Simulation summary

Co2NbGa [Fm-3m] was studied in r2SCAN, where its DOS at the Fermi level equals 0.20 per eV per atom.